Calculations on Pd₂Se₃ (Cmcm) with rVV10 (remark: doubtful: the gap is so narrow that the bands may be crossed or inverted) yield a calculated energy band gap of 0.1 eV.